Computed values

r2SCAN+rVV10 run on RbKCrS3 [C2/c] finished: electric field gradient Vzz at Rb = -3.04 ×10²¹ V/m², rubidium electric field gradient (EFG) asymmetry parameter = 0.09, magnitude of e²qQ/h at the Rb site = 9.82 MHz, highest zero-field quadrupole resonance frequency of the Rb nuclei = 4.92 MHz, electric field gradient Vzz at K = 1.54 ×10²¹ V/m², potassium electric field gradient (EFG) asymmetry parameter = 0.54